InF3 in R-3c, +0.75% (0001) biaxial strain
functional: DFT (PBEsol)
density: 4.702 g/cm³
mean distance to the nearest neighbour: 2.084 Å
shortest distance from In to its first shell of neighbours: 2.084 Å
longest distance from In to its first shell of neighbours: 2.084 Å
strain normal to the (0001) plane: -0.479 %
lab value: unstrained InF3 (hexagonal, R-3c): density = 4.39 g/cm³ (298 K)